First-principles data

compound & case & theory & remark & vertical level above valence band of amorphous HfO2 (charge +2 to +1) [eV] & relaxation energy after the vertical transition (charge +2 to +1) [eV] & vertical level above valence band of amorphous HfO2 (charge +1 to +2) [eV] & relaxation energy after the vertical transition (charge +1 to +2) [eV] & mass-weighted displacement ΔQ between the charge states (+2/+1) [amu^½ Å] \\
\hline
an O vacancy near the interface of amorphous HfO2 on amorphous Al2O3 & 4.1 Å into the amorphous HfO2 from interface 1, at a site bonded to 3 Hf & HSE06 & one site in one model; not converged with the cell's size; a lower structure may be missing; this method missed its lab check; includes rebonding & 4.57 & 1.23 & 1.75 & 1.58 & 14.3 \\